Computed values

Q: What does r2SCAN+rVV10 give for AcSCl [#14]?
A: The hole effective mass along b is 0.74 m₀ and the hole effective mass along c is 1.1 m₀.

Q: What does r2SCAN+rVV10 give for K5Cr2S6 [Cc]?
A: The shortest Cr–S bond length is 2.14 Å and the shortest K–S bond length is 3.04 Å.

Task: estimate the r2SCAN result for Mg₂HfTa₃N₆ (magnesium hafnium tantalum nitride) [#12].
Answer: hyperbolic window width 0.85 eV and interband ε_2 averaged over 800–2500 nm 22

Task: estimate the r2SCAN+rVV10 result for C₃H₅N₃O₄S [#2].
Answer: number of electrons in occupied 2p states per N atom 3.8, N 2p-band center vs. VBM (occupied states) -4.51 eV, number of electrons in occupied 3p states per S atom 1.5 and S 3p-band center vs. VBM (occupied states) -6.72 eV